Simulation summary

crystal & symmetry & system & method & remark & result \\
\hline
alpha-Al2O3 & R-3c & C on O's site next to N on O's site, charge +1, C1 symmetry & HSE06 at r2SCAN's lattice & the ground state's spin is unsure & d(N–C) at the defect 1.370 Å \\
amorphous solid Ti60Si15N25 & - & quenched from the melt & LDA on PBEsol geometries & a learned potential made the glass & Fermi-level density of states 0.67 states/(eV atom) \\
amorphous ternary oxide containing gallium and zinc in a mole ratio of 2 to 1 & - & Ga atom (neighbours O at 1.86, 1.90, 1.95 and 2.27 Å; H at 1.55 Å; nearest metal Ga at 2.86 Å; 1.55 Å from the defect) at an O vacancy holding one H (charge +1; as H on metal; the missing O was bonded to 2 Ga and 1 Zn; nearest metals Ga at 1.7 Å, Zn at 3.0 Å, Ga at 3.0 Å, Ga at 3.2 Å and Ga at 3.5 Å) & r²SCAN & such values missed their lab check; a learned potential made the glass; includes a lasting rearrangement of the glass & ⁷¹Ga quadrupole coupling C_Q (eQV_zz/h) -28.7 MHz; asymmetry ηQ of the quadrupole coupling tensor 0.22 \\
Cu & Fm-3m, no. 225 & Ca in solid solution & optB86b-vdW on r2SCAN geometries & the same calculation in r2SCAN missed its lab check on differences between solutes & Q_vac (equilibrium, from the most stable site) 1.31 eV \\
2H-AlN & - & C–Y defect pair (CN–YAl), charge 0, spin 1/2, about C3v symmetry, nucleus: Al with 4 N at 1.90 to 1.92 Å, 2.73 Å from the atom with the most spin & HSE & the isotropic part lacks core polarization & a_iso(²⁷Al) -5.01 MHz; b(²⁷Al) = (A∥ − A_iso)/2 0.54 MHz \\
alpha-quartz SiO2 & - & Be-for-Si substitution (BeSi), charge -1, spin 1/2, about C1 symmetry, nucleus: Si with 4 O at 1.61 Å, 4.25 Å from the atom with the most spin & PBEsol on HSE06 geometries & - & Voronoi spin population of the atom 0.001 electrons \\
amorphous GeSe & - & reaction Ge-Ge + HF → Ge-F + H-Ge of one molecule with one Ge-Ge bond, at one 2.55 Å bond picked as typical, with the attacked Ge bonded to 2 Se and 2 Ge, and the leaving Ge to 3 Se and 1 Ge at angles of 105°, 115° and 132° to the bond & PBE0-D3(BJ) on r2SCAN+rVV10 geometries & not checked against measurements; a learned potential made the glass & E(pre-reaction complex) − E(empty glass) − E(free molecule) 0.36 eV \\
t-ZrO2 & - & H-for-O substitution (HO) & r2SCAN with HSE06 band edges & the host's gap may be too narrow; this method missed its lab check & trap level Et − Ev (3+/1+) 3.18 eV; trap depth Ec − Et (3+/1+) 2.53 eV \\
reaction CoCp(CO)2(g) + 12 N2O(g) → Co(s) + 7 CO2(g) + 5/2 H2(g) + 12 N2(g) & - & - & optB88-vdW//rev-vdW-DF2 & this method missed its lab check, putting depositions too far uphill & ZPE-uncorrected reaction energy (electronic energies only) -29.43 eV; ΔrG at 200 °C, pi = 1 bar for every gas -35.93 eV; ΔrG at 300 °C, pi = 1 bar for every gas -37.09 eV; ΔrG at 400 °C, pi = 1 bar for every gas -38.28 eV \\
amorphous Ga2O3 & - & O atom (bonded to 3 Ga; 3.53 Å from the defect) at interstitial H (charge -1; as H on metal; nearest metals Ga at 1.6 Å, Ga at 2.8 Å, Ga at 2.9 Å, Ga at 3.0 Å and Ga at 3.2 Å) & r²SCAN & such values missed their lab check; a learned potential made the glass; usually not the lowest form at this charge & ¹⁷O NMR quadrupolar coupling parameter C_Q 6.49 MHz; asymmetry ηQ of the quadrupole coupling tensor 0.47 \\
N on Ge's site with added H near the interface of pseudomorphic Si0.5Ge0.5 on Si(001) & - & in the Si0.5Ge0.5, 3.1 Å away from interface 1 & HSE & one site in one model; not checked against measurements & energy released on binding a free H atom, with the defect in charge state -1 both before and after 2.42 eV; binding energy relative to an isolated H atom with the Fermi level at the conduction band minimum of Si0.5Ge0.5 (positive = bound) 2.42 eV \\
solid Tb(thd)3(C7H10N2) (C7H10N2 has SMILES CN(C)c1ccncc1) & - & P21 molecular crystal, primitive cell of 2 formula units & r2SCAN-D4//rev-vdW-DF2 & the same calculation in rev-vdW-DF2 missed its lab check on differences between like compounds & vibrationless sublimation energy Δ_subE at 0 K 187.8 kJ mol⁻¹; subl. enthalpy (298 K, ΔE_static − 2RT approximation) 182.8 kJ mol⁻¹; static sublimation energy (D4 dispersion term only) 142.3 kJ mol⁻¹ \\
initially bare Nb(110), after adsorbing 1.1 N per nm² & - & reaction N(g) → N(surface), 0.92 nm² cell & r2SCAN+rVV10 & this method missed its lab check & average reaction energy from zero to this coverage -7.99 eV \\
Ni & Fm-3m, no. 225 & I interstitial defect (I_i), ferromagnetic, most stable site, I takes a site of Ni and pushes that atom out, I next to 12 Ni, host Ni displaced off the lattice sites, I taken from I2 gas & RPBE & not checked against measurements; the lowest interstitial has a host atom off its site, which may take a high barrier to reach; in the undisturbed crystal it would dissolve less, bind to vacancies more strongly and perhaps move faster; the small cell strains the interstitial, raising its energy & energy of solution ΔE_sol (ZPE not included) 6.78 eV; dissolution energy including zero-point vibrational energy 6.80 eV \\
SiC & P6_3mc, no. 186 & brittle cleavage parallel to the (10-14) crystallographic plane, Si/C-terminated surface pair of 4H, formed by parting adjacent atomic layers originally 0.16 Å apart & r²SCAN & - & cohesive stress at a rigid separation of 0.15 Å 34.9 GPa; cohesive stress at a rigid separation of 0.3 Å 57.0 GPa; cohesive stress at a rigid separation of 0.45 Å 69.3 GPa; cohesive stress at a rigid separation of 0.6 Å 74.3 GPa; cohesive stress at a rigid separation of 0.68 Å 74.7 GPa; cohesive stress at a rigid separation of 0.8 Å 72.8 GPa \\
ordered Ga0.25Al0.75P & P-43m, no. 215 & vanadium-for-Al substitution, ordered phase of the alloy & DD-RSH-CAM & this method missed its lab check on levels & zero-phonon energy for hole capture at a centre of charge -1 1.93 eV; structural relaxation energy after a defect of charge -1 captures a hole 0.23 eV; average phonon energy for hole capture in charge state -1 39 meV; Huang–Rhys factor (lower bound) for hole capture in the -1 charge state 5.9; classical NMP hole-capture barrier (initial charge state -1) 3.14 eV; peak emission energy Eem for hole capture at charge -1 (if radiative) 1.70 eV \\
sinoite (Si2N2O) & - & Al–O defect pair (AlSi–ON), charge -1, spin 1/2, about C1 symmetry, nucleus: Al with 2 O at 1.71 to 1.74 Å and 2 N at 1.83 to 1.84 Å, part of the defect, 3.65 Å from the atom with the most spin & HSE & this charge is never the stable one; the isotropic part lacks core polarization & a_iso(²⁷Al) -0.11 MHz; b(²⁷Al) = (A∥ − A_iso)/2 0.24 MHz \\
Sc,W co-doped antipolar orthorhombic Pbca ZrO2 with 12.5% Sc and 6.25% W on the cation sites & - & unstressed, disorder represented by a single Zr26Sc4W2O64 quasirandom cell & r²SCAN & not checked against measurements & energy above the polar orthorhombic phase (Pca2_1) -2.3 meV per formula unit \\
adsorbed OH on Mo(321) (cyclopentadienyl precoverage 2.4 nm⁻²) & - & slab area 1.67 × 10⁻¹⁴ cm² per cell & rev-vdW-DF2 & the layer rearranges into a lower form than its reference & shortest O–Mo bond length between adsorbate and surface 2.12 Å; r(O–H) within the adsorbate 0.98 Å \\
SrO-terminated tetragonal SrTiO3(001), hydroxylated and reconstructed, with bridging OH (two Sr each) and lattice OH, and F in place of 3.3 OH per nm² & - & reaction OH(surface) + HF(g) → F(surface) + H2O(g), periodic surface cell, 1.21 nm² in area & r2SCAN+rVV10 & not checked against measurements & average reaction energy from zero to this coverage -0.78 eV; average reaction energy from 1.7 per nm² to this coverage -0.77 eV \\
pre-reaction complex of the gas-phase protolysis MoO(OH)Cl3 + H2O → MoO(OH)2Cl2 + HCl & - & S = 0 & r2SCAN-D4//ωB97X-D3(BJ) & not checked against measurements & relative enthalpy at 298 K (vs. separated reactants) -61.5 kJ mol⁻¹ \\
InGaZnO4 with an amorphous structure & - & O atom (bonded to 1 In, 2 Ga and 1 Zn; 2.58 Å from the defect) at an O vacancy with one H 2.6 Å away (charge -1; as H on metal; the missing O was bonded to 1 In, 1 Ga and 1 Zn; the metals nearest to the vacant site are In at 1.5 Å, Ga at 1.6 Å, Ga at 2.6 Å, Ga at 3.5 Å and Ga at 3.6 Å) & LAK on r2SCAN geometries & such values missed their lab check; a learned potential made the glass; the structure isn't a minimum in HSE06; metals trap two of the electrons, and in HSE06 such forms are almost never as stable as charge +1 & ¹⁷O NMR quadrupolar coupling parameter C_Q 2.57 MHz \\
wurtzite GaN & - & In–Mn defect pair (InGa–MnGa), charge 0, spin 2, about Cs symmetry, nucleus: In with 4 N at 2.10 to 2.14 Å, part of the defect, 3.18 Å from the atom with the most spin & DD-PBE0 on HSE06 geometries & - & ¹¹⁵In nuclear quadrupole coupling constant -51.9 MHz; Voronoi spin population of the atom 0.004 electrons \\
Ge & Fd-3m, no. 227 & periodically ordered alloy containing 1 P_Ge per 16 Ge lattice sites, charge-neutral Ge15P cell with R3m symmetry, under [111] uniaxial tensile stress, remaining stresses zero & r²SCAN & - & transverse strain ε⊥ orthogonal to [1-10] and the load under an applied tensile strain of 15% -1.9 %; transverse strain ε⊥ orthogonal to [1-10] and the load under an applied tensile strain of 17.5% -2.1 %; transverse strain ε⊥ orthogonal to [1-10] and the load under an applied tensile strain of 20% -2.2 % \\
HF(ads) on CoSi2(110) with Co/Si termination & - & - & rev-vdW-DF2 & this method missed its lab check & adsorption energy E_ads (negative = bound) -0.22 eV \\
the reaction Ir(CH2CHCH2)(CO)3(g) + 1/4 O2(g) → Ir(s) + CH2CCH2(g) + 3 CO(g) + 1/2 H2O(g) & - & - & ωB97M-V with measured sublimation enthalpies & this method missed its lab check & change in enthalpy on reaction, ΔH, at 298 K 1.03 eV \\
SiCl3F + HF → SiCl2F2 + HCl (gas-phase protonolysis) & - & - & CCSD(T)//ωB97X-D3(BJ) & the same calculation in ωB97M-V missed its lab check on activation energies & enthalpic barrier at 298 K from infinitely separated reactants along the singlet reaction path 124.0 kJ mol⁻¹ \\
TiTaN2 & I4_1/amd, no. 141 & Au-for-Ti substitution (AuTi), ordered phase of the alloy & PBEsol on r2SCAN geometries & not checked against measurements & heat of solution of gold (references: bulk Au and bulk Ti) 7.65 eV \\
clean Cu2O(111) & - & surface Cu atom (bonded to 2 O, and to C and Mo of the adsorbate; 0.8 Å below the adsorbate-free surface's top heavy atom) beside intact adsorbed Mo(CO)6, at a coverage of 0.81/nm² & r2SCAN ΔSCF on r2SCAN+rVV10 geometries & its lab check passed, but had no case like this; another termination may be more stable; the surface is metastable, as it has a lower form; partly dissociated, with a bond stretched by over 18%; includes a rearrangement of the slab; a bond of the surface opens; less sure for a transition metal in a compound & copper 2p3/2 core-electron binding energy shift (ΔCEBE) from the same level in the substrate 0.14 eV; initial-state contribution to the Cu 2p3/2 core-level shift relative to the substrate peak -0.13 eV; screening component of the substrate-referenced copper 2p3/2 binding-energy shift 0.27 eV \\
one Be interstitial in carbon-doped oxide (SiCOH) with one in four bridges being CH2 & - & energetically preferred site of each cell, arithmetic mean over cells & HSE06 on r2SCAN geometries & not checked against measurements; the glass is a bond-switching model & trap level Et − Ev (2+/0) 2.73 eV \\
HfO2 in the polar orthorhombic Pca2_1 structure with Se substituted on 3.12% of the anion sites & - & zero stress, Hf32O62Se2 supercell, single domain, axis 1 ∥ long axis, axis 3 ∥ P (fluorite reference) & r2SCAN+rVV10 & not checked against measurements & stiffness matrix element C44 65 GPa; stiffness matrix element C55 93 GPa; stiffness matrix element C66 135 GPa \\
uncovered (110) surface of GeO2 with the rutile structure & - & ordered monolayer of the phosphonic acid C10H6F17O3P (R-PO(OH)2 → RPO3H* + H*, R = 1H,1H,2H,2H-perfluorodecyl, H* on a surface anion), coverage 3.74 molecules nm⁻², 2 per surface cell & optB88-vdW on rev-vdW-DF2 geometries & this kind of calculation missed its lab check; sensitive to the slab's thickness; such changes were mostly too negative; a proton has passed between the heads, so the equation gives their average form & surface-dipole contribution to the work function change on coating (vacuum-level step, no band bending) -0.68 eV \\